{"formula": "(100) NbVO5 surface", "sg": "Pmn21", "case": "5.6 Å thin film", "xc": "DFT-r2SCAN", "VBM depth below vacuum [eV]": 7.58}
{"formula": "(110) tetragonal germanium dioxide surface", "case": "9.4 Å thin film", "xc": "AM05", "VBM depth below vacuum [eV]": 7.48}
{"formula": "(010) Al4PAs2Sb surface", "sg": "Cm", "case": "4.1 Å thin film", "xc": "DFT-HSE06", "VBM depth below vacuum [eV]": 6.03}
{"formula": "(111) lithium oxide surface", "sg": "Fm-3m", "case": "16.0 Å thin film", "xc": "DFT-PBEsol", "VBM depth below vacuum [eV]": 3.98}
{"formula": "SiO2", "sg": "Pna21", "case": "(010) surface, 10.7 Å film", "xc": "DFT-PBE", "VBM depth below vacuum [eV]": 8.06, "measured": "SiO2 (amorphous): ionisation energy = 9.4 eV"}
{"formula": "CdHgZnTe3", "case": "(010) film, about 9 Å thick ({100} on the underlying tetragonal axes)", "xc": "RPBE", "VBM depth below vacuum [eV]": 5.06}
{"formula": "GaAlSe3", "sg": "Cc", "case": "(010) surface, 13.7 Å film", "xc": "HSE06@PBE", "VBM depth below vacuum [eV]": 6.58}
{"formula": "Li2Sr2CTe", "sg": "Pmn21", "case": "(100) surface, 8.2 Å film", "xc": "DFT-PBEsol", "VBM depth below vacuum [eV]": 2.51}
{"formula": "InSe", "sg": "R3m", "case": "sheet, 3 layers", "xc": "revPBE+D3(BJ)", "VBM depth below vacuum [eV]": 5.40}
{"formula": "InGaNAs", "sg": "P3m1", "case": "(11-20) surface, 7.5 Å film", "xc": "DFT-PBEsol", "VBM depth below vacuum [eV]": 5.09}
{"formula": "(11-20) HgTiN2 surface", "sg": "P3m1", "case": "5.1 Å thin film", "xc": "DFT-PBE", "VBM depth below vacuum [eV]": 4.62}
{"formula": "cesium chloride", "case": "(110)-oriented film, approximately 14 Å thick, with F on the outermost Cl sites", "xc": "DFT-PBEsol", "VBM depth below vacuum [eV]": 4.38}
{"formula": "Be2BiI", "sg": "P3m1", "case": "(11-20) surface, 8.2 Å film", "xc": "DFT-PBEsol", "remark": "doubtful: the cells may differ in a second way, such as a distortion that only some of them made, so their differences needn't come from the stated change", "VBM depth below vacuum [eV]": 4.18}
{"formula": "(110) chalcopyrite cadmium germanium arsenide surface", "case": "8.4 Å thin film", "xc": "PBEsol+D3(BJ)", "VBM depth below vacuum [eV]": 4.97}
{"formula": "(001) yttrium niobate surface", "sg": "P2/c", "case": "10.5 Å thin film", "xc": "DFT-r2SCAN", "VBM depth below vacuum [eV]": 7.49}
{"formula": "(11-20) InAlPSb surface", "sg": "R3m", "case": "8.4 Å thin film", "xc": "DFT-PBEsol", "VBM depth below vacuum [eV]": 4.97}